Simulation summary

compound & system & functional & remark & ΔBE(In 3d) relative to the In mean in the defect-free film [eV] \\
\hline
non-crystalline InGaZnO₄ & In atom (with a share of the trapped electrons; neighbours O at 2.03, 2.13, 2.44 and 2.56 Å; nearest metal In at 2.98 Å; 3.06 Å from the defect) at interstitial H (charge -1; as a hydroxyl; nearest metals Zn at 2.4 Å, Zn at 2.4 Å, Zn at 2.4 Å, Zn at 2.9 Å and Zn at 3.0 Å) & r2SCAN ΔSCF & not checked against measurements; a learned potential made the glass; metals trap two of the electrons, and in HSE06 such forms are almost never as stable as charge +1; includes a lasting rearrangement of the glass; without the cell's charged background, about 0.2 eV higher per unit of positive charge & -0.63 \\